Simulation summary

DFT-r2SCAN run on Ni6Mn5Fe (space group C2/m) (remark: doubtful: it relaxed to a cell whose proportions differ from the given one's by over 8%) finished: formation energy = -0.12 eV/atom
DFT-r2SCAN run on In3Al2P5 (space group C2/m) finished: formation energy = -0.19 eV/atom
DFT (LDA) run on In₅P₃S₃ (space group Pmm2) (remark: doubtful: it includes the strain energy of another functional's geometry) finished: formation energy = -0.38 eV/atom
DFT-HSE06 run on Ba₂SrSb₂ (space group P3̄m1) (remark: doubtful: it includes the strain energy of another functional's geometry) finished: formation energy = -1.17 eV/atom
DFT-r2SCAN run on Ca₆AuSb₂ (space group P6̄2m) finished: formation energy = -0.91 eV/atom
DFT (LDA) run on Ti₃RhCo₄Ir₄ (space group P2/m) (remark: doubtful: it includes the strain energy of another functional's geometry) finished: formation energy = -0.51 eV/atom
DFT (LDA) run on ZrAuIn (space group P6̄2m) (remark: doubtful: it includes the strain energy of another functional's geometry) finished: formation energy = -0.46 eV/atom
DFT-PBEsol run on HfTiNi (space group Pnma) finished: formation energy = -0.34 eV/atom